Simulation summary

## KGdTe₂ (R-3m)
r²SCAN results
formation energy from the elements: -1.65 eV per atom

## YZr₄N₆ (C2/m)
r²SCAN results
width of the transparency window above the lowest plasmon: 0.65 eV
width of the photon-energy interval showing hyperbolic behaviour: 0.05 eV
C*: 10
CIELAB lightness: 59
a* (redness/greenness): -6
b*: -8